Y2InGaO6 (P-6m2) was studied in DFT-PBEsol, where its conduction-band effective mass equals 0.38 mₑ.